RbTlO2 in R-3m
functional: DFT (r2SCAN)
bulk modulus: 83 GPa

NaBC4N4 in #227
functional: DFT (r2SCAN)
bulk modulus: 21 GPa

Pr2Ga2Ge in Cmcm
functional: DFT (r2SCAN)
bulk modulus: 75 GPa

Cd3BeS4 in #121
functional: r²SCAN+rVV10
bulk modulus: 71 GPa